Calculated properties

Ga3AlP2As2 in Cm, No. 8 / HSE / atomic volume: 21.6 A^3/atom